First-principles data

## Y5Ge (space group C2/m)
DFT-r2SCAN results
electronic DOS in a window of about ±0.2 eV centered on the Fermi energy: 1.367 states/eV per atom

## AlB2-type Zn2Sc
WC+SOC results
electronic DOS in a window of about ±0.2 eV centered on the Fermi energy: 0.712 states/eV per atom
mean Fermi velocity ⟨v_F⟩: 4.652 10⁵ m/s